DFT results

At the DFT (PBE) level, Li3PSeS3 in Cm shows a mixing enthalpy with respect to I-42m Li3PS4 and I-42m Li3PSe4 of 2.542 meV atom⁻¹.